Calculated properties

| compound | symmetry | system | method | remark | total spin moment ms of the cell [Bohr magnetons] | maximum spin magnetic moment on a single atom [Bohr magnetons] |
|---|---|---|---|---|---|---|
| Mo4S2AsTe5 | Cm | middle pair | r2SCAN+rVV10 | doubtful: the moment doesn't fit the electron count, so bands are partly filled on this k-mesh | 0.997 | 0.163 |
| beta-InSe | - | cadmium-for-indium substitution, 1-in-16 doping, with -4.5% equibiaxial strain parallel to (0001) | r2SCAN+rVV10 | doubtful: the moment doesn't fit the electron count, so bands are partly filled on this k-mesh | 0.556 | 0.029 |
| Ga2Al3P3As2 | Imm2, no. 44 | neutral phosphorus self-interstitial, 30 atoms/cell | MS2 | - | 1 | 0.135 |
| delafossite CuRhO2 | - | palladium-for-rhodium substitution, 25% Pd-doped | GGA-PBE | doubtful: the moment doesn't fit the electron count, so bands are partly filled on this k-mesh | 0.563 | 0.300 |